Calculated properties

GaAl4Zn3 in #166 by HSE06 (remark: doubtful: the cell and its end members may not have kept one structure) → alloy formation enthalpy from the R-3m parent compounds Zn3Ga5 and Zn3Al5 -0.139 meV atom⁻¹